We ran MACE-MPA-0 (machine-learned potential) on Ni4Zn in I4/m and found that its mean atomic volume is 11.3 Å³/atom. We ran rev-vdW-DF2 on Bi substituting for Nb in trigonal niobium monosulfide in P3m1 (1 in 18) and found that its density of states within about 0.4 eV of the Fermi energy is 0.629 states/eV per atom. We ran HISS on a (110) slab of cubic MoCoGa in F-43m (9.8 Å film) and found that its workfunction is 4.24 eV. When a (110) slab of cubic Ba2AuSb in Fm-3m (14.3 Å film) is calculated with HISS, the CBM depth below vacuum is 2.42 eV.